Calculations on Mg₂NF (space group I4₁/amd) with the Wannier-Mott model (on r2SCAN's masses and permittivity) yield a Wannier exciton Bohr radius aX of 7.0 Å and a Wannier–Mott exciton Rydberg energy Ry* of 0.299 eV.
With the Wannier-Mott model (on r2SCAN's masses and permittivity), we obtain for MgNaAs (space group P4/nmm) a Wannier exciton Bohr radius aX of 31.2 Å and a Wannier–Mott exciton Rydberg energy Ry* of 0.035 eV.
With the Wannier-Mott model (on r2SCAN's masses and permittivity), we obtain for orthorhombic perovskite NbRbO₃ a Wannier exciton Bohr radius aX of 4.1 Å and a Wannier–Mott exciton Rydberg energy Ry* of 0.398 eV.
Calculations on In₂BaTe₄ (space group I422) with the Wannier-Mott model (on r2SCAN's masses and permittivity) yield a Wannier exciton Bohr radius aX of 17.0 Å and a Wannier–Mott exciton Rydberg energy Ry* of 0.058 eV.
Calculations on Ba₃BO₃As (space group P6₃/mmc) with the Wannier-Mott model (on r2SCAN's masses and permittivity) yield a Wannier exciton Bohr radius aX of 5.5 Å and a Wannier–Mott exciton Rydberg energy Ry* of 0.269 eV.
With the Wannier-Mott model (on r2SCAN's masses and permittivity), we obtain for HgCu₂TeI₂ (space group Cmc2₁) a Wannier exciton Bohr radius aX of 17.2 Å and a Wannier–Mott exciton Rydberg energy Ry* of 0.057 eV.
Calculations on Ag₅PO₄Te (space group P4/nmm) with the Wannier-Mott model (on r2SCAN's masses and permittivity) yield a Wannier exciton Bohr radius aX of 20.9 Å and a Wannier–Mott exciton Rydberg energy Ry* of 0.053 eV.
Calculations on 3R-InSe with the Wannier-Mott model (on r2SCAN's masses and permittivity) yield a Wannier exciton Bohr radius aX of 57.7 Å and a Wannier–Mott exciton Rydberg energy Ry* of 0.016 eV.
With the Wannier-Mott model (on r2SCAN's masses and permittivity), we obtain for spinel Sc₂CdSe₄ a Wannier exciton Bohr radius aX of 29.2 Å and a Wannier–Mott exciton Rydberg energy Ry* of 0.032 eV.
Calculations on γ′-GaSe with the Wannier-Mott model (on r2SCAN's masses and permittivity) yield a Wannier exciton Bohr radius aX of 21.6 Å and a Wannier–Mott exciton Rydberg energy Ry* of 0.059 eV.
With the Wannier-Mott model (on r2SCAN's masses and permittivity), we obtain for Ge₂SeS (space group R3m) a Wannier exciton Bohr radius aX of 126.2 Å and a Wannier–Mott exciton Rydberg energy Ry* of 0.002 eV.
With the Wannier-Mott model (on r2SCAN's masses and permittivity), we obtain for CaLi₂C (space group Fm3̄m) a Wannier exciton Bohr radius aX of 64.2 Å and a Wannier–Mott exciton Rydberg energy Ry* of 0.010 eV.
Calculations on Ag₃SbSe₄ (space group Pmn2₁) with the Wannier-Mott model (on r2SCAN's masses and permittivity) yield a Wannier exciton Bohr radius aX of 58.1 Å and a Wannier–Mott exciton Rydberg energy Ry* of 0.012 eV.
With the Wannier-Mott model (on r2SCAN's masses and permittivity), we obtain for Pd₃Nb₂Se₈ (space group Pbam) a Wannier exciton Bohr radius aX of 11.7 Å and a Wannier–Mott exciton Rydberg energy Ry* of 0.049 eV.
Calculations on Tl₄OCl₂ (space group I4̄2m) with the Wannier-Mott model (on r2SCAN's masses and permittivity) yield a Wannier exciton Bohr radius aX of 9.4 Å and a Wannier–Mott exciton Rydberg energy Ry* of 0.152 eV.
With the Wannier-Mott model (on r2SCAN's masses and permittivity), we obtain for Li3Zn3PTe3 (space group Cmc21) a Wannier exciton Bohr radius aX of 35.2 Å and a Wannier–Mott exciton Rydberg energy Ry* of 0.027 eV.